First-principles data

r²SCAN predicts that ZnGaF5 [Immm] (+3% uniaxial strain along [100], other dimensions held) (remark: doubtful: two programs disagree under PBEsol) has a strain energy per atom of 7.007 meV per atom.
rVV10 gives C20H10N2 [P-1] (at 2 GPa) a calculated band gap of 0.72 eV.
r²SCAN predicts that orthorhombic In2BPAs2 [Imm2] has an average volume per atom of 22.1 Å³ per atom.
GGA-PBEsol predicts that tetragonal FeLuNO [P4/mmm] has a DOS within ~0.2 eV of EF of 0.654 states/eV per atom, a mean Fermi velocity ⟨vF⟩ of 2.572 10⁵ m/s, a spin polarisation near the Fermi level of -70.87 %, a Voigt–Reuss–Hill shear modulus of 106.1 GPa, a modulus of elasticity (Hill average) of 264.4 GPa and an elastic stiffness c11 of 279.6 GPa.